DFT results

At the ωB97M-V/C-PCM//B3LYP-D4 level, the wet-etch step in which aqueous OH⁻ breaks the Sc-O bond of the Sc2O3 cluster model Sc(OH)2(H2O)-OSc(OH)2(H2O) (reactants plus 3 explicit H2O, etchant conc. 1 M, hydrolysis route) (remark: this method missed its lab check; the metal has fewer neighbors than in many solids, so may react far more easily than its film; the metal may hold too few waters; ωB97M-V's barriers on metals are below measured ones; forms with a further bridge, which can be much lower, were left out) shows a ΔG‡(25 °C, largest rise from reactants or any earlier minimum) of 52.1 kJ mol⁻¹ and a log10 of the Eyring rate constant per bond (s⁻¹) at 25 °C and 1 M etchant of 3.7.
According to LC-ωPBE-D3(BJ)/SMD//B3LYP-D4, the H3O⁺-assisted cleavage of the Si–N bond of Si(NHSiH3)2(OH)-NHSiH3 (a Si3N4 model cluster) by HF in water (explicit solvation by 3 extra waters, 1 molar etchant in preassociated form, associative channel, distinct from the lowest channel identified) (remark: this method missed its lab check; ωB97M-V's Si-N barriers are far below those from measured etch rates) has a ΔG‡(25 °C, largest rise from reactants or any earlier minimum) of 38.4 kJ mol⁻¹.
According to r2SCAN-D4/SMD//B3LYP-D4, the aqueous cleavage of the Si-O bond of Si(OH)3-OSiH3 (a cluster model of SiO2) by OH⁻ (4 further explicit waters, etchant at 1 mol/L, associative path) (remark: this method missed its lab check) has a ΔG‡(25 °C, largest rise from reactants or any earlier minimum) of 63.6 kJ mol⁻¹ and a log10 of the Eyring rate constant per bond (s⁻¹) at 25 °C and 1 M etchant of 1.7.
According to ωB97M-V/SMD//B3LYP-D4, Ge-Ge scission by H2O(l) (Ge model cluster: GeH2F-GeH3) (associative mechanism in pure water, 3 extra explicit H2O, alternative to the lowest-energy path found) (remark: this method missed its lab check; rough, as a constrained structure stands in for a saddle; ωB97M-V's barriers for Ge and SiGe are far above those from measured etch rates) has a ΔG‡(25 °C, largest rise from reactants or any earlier minimum) of 156.2 kJ mol⁻¹.
At the ωB97M-V/C-PCM//B3LYP-D4 level, the Ge(GeH3)F2-H + HO2⁻ reaction (aqueous Ge–H oxidation, Ge cluster model) (with 3 more explicit water molecules and 1 mol dm⁻³ etchant, oxidation in more than one step, not the most favourable route found) (remark: this method missed its lab check; probably too high, as this functional overestimates saddles with a long O-O bond; ωB97M-V's barriers for Ge and SiGe are far above those from measured etch rates) shows a ΔG‡(25 °C, largest rise from reactants or any earlier minimum) of 146.3 kJ mol⁻¹.
At the ωB97M-V/C-PCM//B3LYP-D4 level, HCl attack on Si(OH)3-OH in water with cleavage of the Si-O bond (3 more waters included explicitly, 1 mol dm⁻³ etchant with its components already associated, proceeds associatively) (remark: this method missed its lab check) shows a ΔG‡(25 °C, largest rise from reactants or any earlier minimum) of 70.8 kJ mol⁻¹ and a base-10 logarithm of the per-bond Eyring rate in s⁻¹ at 25 °C and a pre-associated etchant concentration of 1 mol L⁻¹ of 0.4.
At the ωB97M-V/C-PCM//B3LYP-D4 level, Si-O bond breaking by H2O, with assistance from H3PO4, in the water-solvated Si(OH)2F-OSi(OH)3 cluster model of SiO2 (with 3 extra explicit water molecules and 1 M etchant, via an associative route) (remark: this method missed its lab check) shows a ΔG‡(25 °C, largest rise from reactants or any earlier minimum) of 53.8 kJ mol⁻¹ and a log10 of the Eyring rate constant per bond (s⁻¹) at 25 °C and 1 M etchant of 3.4.
At the ωB97M-V/SMD//B3LYP-D4 level, Ge–H bond cleavage by H2O in the Ge(GeH3)2(SiH3)–H cluster model of SiGe in aqueous solution (neat H₂O, direct path not via an adduct, 3 added explicit H₂O) (remark: this method missed its lab check; ωB97M-V's barriers for Ge and SiGe are far above those from measured etch rates) shows a ΔG‡(25 °C, largest rise from reactants or any earlier minimum) of 195.3 kJ mol⁻¹ and a per-bond log10 TST rate (rate in s⁻¹) in water alone at T = 25 °C of -21.4.
According to ωB97M-V/C-PCM//B3LYP-D4, Si-Si oxidation in the Si(OH)3-SiH3 silicon cluster model by H2O2(aq) (multistep oxidation in 1 M etchant with 6 extra explicit solvent waters) (remark: this method missed its lab check) has a ΔG‡(25 °C, largest rise from reactants or any earlier minimum) of 99.1 kJ mol⁻¹ and a log10 of the Eyring rate constant per bond (s⁻¹) at 25 °C and 1 M etchant of -4.6.
At the r2SCAN-D4/SMD//B3LYP-D4 level, the aqueous cleavage of the Si-Si bond of SiF-Si across the dimer of a nine-atom cage cut from Si(100) and capped with H (a cluster model of silicon) by F⁻ (with 3 extra explicit water molecules and 1 M etchant, via an associative route) (remark: this method missed its lab check) shows a ΔG‡(25 °C, largest rise from reactants or any earlier minimum) of 32.8 kJ mol⁻¹ and a log10 of the Eyring rate constant per bond (s⁻¹) at 25 °C and 1 M etchant of 7.1.
At the DLPNO-CCSD(T)/CBS//B3LYP-D4 plus ωB97M-V/SMD solvation level, rupture of the silicon–oxygen bond of the low-k organosilicate model compound Si(OSiH3)2(CH3)-OSiH3 by the HF2⁻ anion in an aqueous medium (with 3 extra explicit water molecules and 1 M etchant, via an associative route) (remark: this method missed its lab check) shows a ΔG‡(25 °C, largest rise from reactants or any earlier minimum) of 70.8 kJ mol⁻¹ and a log10 of the Eyring rate constant per bond (s⁻¹) at 25 °C and 1 M etchant of 0.4.
According to DLPNO-CCSD(T)/CBS//B3LYP-D4 plus ωB97M-V/SMD solvation, water-induced Ga–As bond scission in aqueous Ga(OH)2(H2O)-AsH2 (a molecular model of GaAs) (3 extra explicit H2O, pure water, hydrolysis reaction) (remark: this method missed its lab check; rough, as its top isn't a saddle; the metal has fewer neighbors than in many solids, so may react far more easily than its film; the metal may hold too few waters; ωB97M-V's barriers on metals are below measured ones) has a ΔG‡(25 °C, largest rise from reactants or any earlier minimum) of 90.1 kJ mol⁻¹ and a per-bond log10 TST rate (rate in s⁻¹) in water alone at T = 25 °C of -3.0.